DFT results

- C$_{2}$CsO$_{4}$Rb(101) surface (#62): r²SCAN+rVV10 specific surface energy 0.31 J m-2
- Cs$_{7}$InSe$_{16}$Zn$_{12}$(111) surface (#1): r²SCAN+rVV10 specific surface energy 0.40 J m-2